Simulation summary

Within r2SCAN+D4, Ac3BiTe6 (actinium bismuth telluride) (R-3c, No. 167) is found to have a magnetic moment per atom of 0.00 μB per atom.